DFT results

Task: estimate the r²SCAN+rVV10 result for Ta4GaTe6Se2 (Imm2).
Answer: Ta spin moment magnitude (with SOC) 0.14 μB and total spin magnetic moment with spin-orbit coupling 0.96 μB per formula unit